Simulation summary

the CuBe(111) surface (space group Pm-3m) (15.4 Å slab cut with a step profile, in-plane cell lengths 3.78 and 6.54 Å, Be lying 0.65 Å inward of the outermost atom) was studied in r²SCAN, where its q_Bader equals 1.34 e and its d_min(Be-Cu) equals 2.186 angstrom. A loss peak (mostly the O-H stretch of OH bonded to Zr; the lower in wavenumber of 2 such) in the infrared difference spectrum (after less before, reacting groups only, field normal to the surface, 20 cm-1 line width) of the step Zr-O-H* + HfCl4 → Zr-O-HfCl3* + HCl (earlier: ZrCl4 binds at O-H and loses Cl as HCl, then H2O replaces the grafted group's Cl with OH, releasing HCl (three times)) on (101) surface of α-cristobalite SiO₂ with 4.9 Q³ silanols/nm² (simulation cell of 1.6 nm²) was studied in r²SCAN+rVV10 (remark: such values missed their lab check in r2SCAN+rVV10; the product may have lower forms), where its wave number (harmonic) equals 3800 cm^-1. Within r²SCAN+rVV10, Pca2₁ ZrO₂ with Ba on 6.25% and W on 6.25% of the cation sites (0 GPa, one Zr₂₈Ba₂W₂O₆₄ quasirandom supercell, spatially uniform +P to −P switching, cross-plane oxygen motion through Pbcm) (remark: this method missed its lab check; real films switch at far lower fields) is found to have a homogeneous-switching coercive field from the path's steepest slope, forward of 12.8 MV/cm and an intrinsic switching field from the maximum slope of the energy path, backward of 9.8 MV/cm. Within RPBE on r²SCAN+rVV10 geometries, ferroelectric orthorhombic (Pca2_1) Hf₀.₅Zr₀.₅O₂(001) sandwiched between RuAl(110) electrodes under short-circuit conditions (8 cation planes thick, ordered alloy, CsCl-type RuAl strained to fit the film, abrupt single-domain model, polarization counted from cubic fluorite, with 1/2 O removed for each outermost cation at its top interface) (remark: not checked against measurements) is found to have a ΦBn(P↑) − ΦBn(P↓), averaged over both interfaces of 0.04 eV and an areal energy difference ΔE/A (polarised up minus polarised down) of 0.14 J m⁻². the surface reaction SiHCl₃(ads) → SiHCl₂(ads) + Cl(ads) on Ni/Si-terminated NiSi(111) initially covered with PF₃ at 2.6 per nm² (A = 1.16 nm²) was studied in RPBE//rev-vdW-DF2 (remark: not checked against measurements), where its ΔEr (each adsorbed species calculated separately) equals -0.58 eV. adsorbed CHC on Al-terminated Ni₂Al₃(10-11) was studied in rev-vdW-DF2, where its minimum adsorbate–surface C–Al distance equals 1.93 angstrom, its intramolecular C–C bond length of the adsorbed species equals 1.40 angstrom and its intra-adsorbate C–H bond length equals 1.10 angstrom. Within r²SCAN with semicore states, the 48 Ga atoms in amorphous Ga-Zn oxide (Ga:Zn = 2:1) (defect-free, quenched sample 5) (remark: such values missed their lab check; a learned potential made the glass) is found to have a mean abs(C_Q) of Ga-71 over all sites of 17.6 MHz, an average absolute ⁷¹Ga NQCC (C_Q) across the 33 sites bonded to 4 O atoms of 17.3 MHz and an average absolute ⁷¹Ga NQCC (C_Q) across the 15 sites bonded to 5 O atoms of 18.1 MHz. Within HSE06//r²SCAN+rVV10, structurally rearranged OH-functionalized amorphous Ta₂O₅ that has adsorbed 0.8 HCl molecules per square nanometer (cell area 1.27 nm²) (remark: one patch of a glass that a learned potential made; the starting surface has a lower form) is found to have a valence band maximum of the slab's upper half relative to vacuum of -7.60 eV and an E_CBM − E_vac for the slab's top half of -3.10 eV. Within HSE06 on r²SCAN geometries, an O atom (bonded to 2 In and 1 Ga; 3.21 Å from the defect) at interstitial H (charge -1; as a hydroxyl; nearest metals Ga at 2.3 Å, In at 2.4 Å, In at 2.5 Å, In at 2.7 Å and In at 2.8 Å) in a-InGaO (In:Ga = 2:1) (remark: such values missed their lab check; a learned potential made the glass; it may ionize in a larger cell; metals trap two of the electrons, and in HSE06 such forms are almost never as stable as charge +1) is found to have a ¹⁷O QCC (C_Q) of -3.65 MHz. Within r²SCAN with half a core hole, an O atom (neighbours Ga at 1.82 Å (which has 4 O), In at 2.21 Å (7 O), In at 2.22 Å (5 O); 2.97 Å from the defect) at an O vacancy (charge 0; the missing O was bonded to 1 In and 2 Ga; nearest metals In at 1.7 Å, Ga at 1.8 Å, Ga at 2.8 Å, Ga at 3.1 Å and In at 3.3 Å) in a-InGaO (In:Ga = 1:2) (broadening = 1 eV, energy calibrated to expt. ZnO peak) (remark: not checked against measurements; a learned potential made the glass; includes a lasting rearrangement of the glass) is found to have an O K-edge XAS peak cross-section (1st of 6 peaks) of 0.99 Mb, an O K-edge XAS intensity at the top of peak 2 of 6 (as a cross section) of 0.89 Mb, a photoabsorption cross-section σ at the 3rd of 6 O K-edge peaks of 0.80 Mb, a photoabsorption cross-section σ at O K-edge peak 4 of 6 of 0.94 Mb, a photoabsorption cross-section σ at O K-edge peak 5 of 6 of 0.45 Mb and a photoabsorption cross-section σ at O K-edge peak 6 of 6 of 0.44 Mb. Within r²SCAN+rVV10, a homoepitaxial Fe adatom on Fe(110) (remark: this method missed its lab check on barriers) is found to have an activation energy for adatom hopping along the easiest direction of 0.299 eV. Within HSE, Zn on In's site with added H near the interface of amorphous HfO2 on amorphous In2O3 (3.1 Å into the amorphous In2O3 from interface 1) (remark: one site in one model; its depth differs with its charge; not checked against measurements) is found to have an energy required to remove the H atom to a free atom, with the Fermi level at the CBM of amorphous In₂O₃ of 4.43 eV. The band of the bend of OH bonded to Hf and two Zr (the lower in wavenumber of 2 such; one mode per cell) at the reacting site after the step O-H* + O-HfCl3* → (O)2HfCl2* + HCl (earlier: HfCl4 binds at O-H and loses Cl as HCl) on hydroxylated (-111) surface of monoclinic ZrO₂ with 4.5 bridging OH groups per nm² (simulation cell of 1.3 nm²) was studied in r²SCAN+rVV10 (remark: not checked against measurements; the product may have lower forms), where its out-of-plane IR intensity per cell equals 11 km/mol. the aqueous cleavage of the Si-N bond of Si(NH2)3-NHSiH3 (a cluster model of silicon nitride) by water (helped by H3PO4) (3 further explicit waters, etchant at 1 mol/L, associative path) was studied in ωB97M-V/SMD//B3LYP-D4 (remark: this method missed its lab check; in ωB97M-V/SMD it lies below a neighboring minimum, so is no barrier from that side), where its Gibbs free energy of TS3 (H transfer) relative to the separated reactants at 25 °C equals -41.9 kJ/mol. A free-standing 1.83 nm thick (112) film of Pt2Si (space group I4/mmm) (9 atomic layers, 300 K, current along [11-1]) was studied in r²SCAN (remark: not checked against measurements), where its ballistic conductance per unit width for a Fermi level shift of -0.2 eV equals 12.0 G₀/nm, its ballistic conductance per unit width for a Fermi level shift of -0.1 eV equals 12.1 G₀/nm, its ballistic conductance per unit width for a Fermi level shift of +0.1 eV equals 13.2 G₀/nm and its ballistic conductance per unit width for a Fermi level shift of +0.2 eV equals 13.2 G₀/nm. Within optB88-vdW//rev-vdW-DF2, the reaction Ni(CH2CHCH2)(Cp)* → Ni(cyclo[CCHCHCHCH])(CH2CHCH2)* + H* on Ni-terminated δ-Ni2Si(100) (axes b < a < c) precovered with 3.8 Cl per nm² (A = 1.05 nm²) (remark: the same calculation in rev-vdW-DF2 missed its lab check on clean surfaces' barriers; the layer rearranges into a higher form than its reference, and a lower one may exist) is found to have an activation barrier relative to the adsorbed reactant of 1.36 eV and a transition-state energy relative to the gas-phase reactant of -0.94 eV. Within r²SCAN, F on O's site next to Y on Zr's site in HfZrO4 (space group Pc) (an ordered alloy, in its lowest form at each charge) (remark: one charge would lose its carrier to a band; not checked against measurements) is found to have a (0/−2) CTL above the VBM of 4.59 eV, a pressure coefficient of the energy separation from the VBM up to the (0/-2) level of 13 meV/GPa and a ∂(E_CBM − ε(0/-2))/∂P of 0 meV/GPa. A H–Ti defect pair (Hᵢ–Ti_Hf) in HfO₂ (hafnium(IV) oxide) (space group Pca2₁) (charge -3, spin 1, about C1 symmetry, nucleus: Hf with 7 O at 2.04 to 2.28 Å, 3.51 Å from the atom with the most spin) was studied in HSE (remark: hardly checked against measurements for such a metal; the electron may be partly the host's own; the isotropic part lacks core polarization), where its ¹⁷⁷Hf A-tensor eigenvalue of smallest magnitude equals 2.06 MHz, its principal component of A(¹⁷⁷Hf) with the second-largest magnitude equals 2.25 MHz and its hafnium-177 hyperfine interaction tensor eigenvalue farthest from zero equals 2.54 MHz. an adsorbed antimony cluster of 3 atoms on clean TiC(100) (most stable cluster geometry obtained, surface reaction not included) was studied in RPBE (remark: the same calculation in r2SCAN+rVV10 missed its lab check), where its cluster binding energy per atom vs. separated adatoms on the surface (positive = bound) equals 0.49 eV, its single-atom removal energy, referenced to an isolated adatom on the surface equals 0.45 eV and its binding energy per atom relative to free atoms (positive = bound) equals 2.51 eV. gaseous Sb(OH)(OiPr)2⁻ (doublet, anion of: hydroxodiisopropoxoantimony) was studied in ωB97X-D3(BJ), where its Hirshfeld spin population on each isopropoxo ligand equals 0.08. chd adsorbed on Rh(111) precovered with 1.9 (MeCp) per nm² (1.57 nm² cell, chd: 1,3-cyclohexadiene) was studied in optB88-vdW//rev-vdW-DF2 (remark: the same calculation in rev-vdW-DF2 missed its lab check on clean surfaces; the clean surface's cell may differ in width), where its coverage-induced change in adsorption energy from the clean surface (positive if weaker) equals 0.19 eV. thermal ALD of TaN on N-terminated ε-TaN(10-11) from Ta(N(CH3)2)5, then (CH3)3CNH2 (doses: 10 Pa for 2 s then 100 Pa for 10 s, with 5 s purges) was studied in a mean-field microkinetic model on rev-vdW-DF2 (worse than guessing on published processes) (remark: this model missed its lab check; the model lacks some of a nitride's states, so a lack of growth may be false; the model has no sink for the precursor's carbon, so any that stays limits growth; no growth of TaN, with solid C favoured; that may be false, as this functional puts deposition too far uphill), where its net areal density of N atoms added per cycle at 100 °C equals 0.00 atoms/nm², its net areal density of Ta atoms added per cycle at 100 °C equals 0.00 atoms/nm², its net areal density of N atoms added per cycle at 200 °C equals 0.00 atoms/nm², its net areal density of Ta atoms added per cycle at 200 °C equals 0.00 atoms/nm², its net areal density of N atoms added per cycle at 300 °C equals 0.00 atoms/nm² and its net areal density of Ta atoms added per cycle at 300 °C equals 0.00 atoms/nm². An O atom (bonded to 3 Zn; 3.07 Å from the defect) at interstitial H (charge -1; as H on metal; nearest metals Zn at 1.7 Å, Zn at 1.8 Å, Zn at 2.7 Å, Zn at 3.0 Å and Zn at 3.3 Å) in a-GaZnO (Ga:Zn = 1:2) was studied in r²SCAN (remark: such values missed their lab check; a learned potential made the glass; usually not the lowest form at this charge; includes a lasting rearrangement of the glass), where its ¹⁷O QCC (C_Q) equals 5.02 MHz and its EFG asymmetry parameter η equals 0.08. The reaction Hf-O + NH3 → Hf-NH2 + H-O of one molecule with one Hf-O bond in amorphous Hf2Si2O5N2 (at one 1.89 Å bond picked as typical, with the attacked Hf bonded to 3 O and 2 N, and the leaving O to 1 Si and 1 Hf at an angle of 157° to the bond, before the molecule comes) was studied in r²SCAN+rVV10 (remark: a learned potential made the glass), where its q_Bader(attacked Hf) equals 2.54 e and its partial charge (Bader) on the leaving O equals -1.45 e.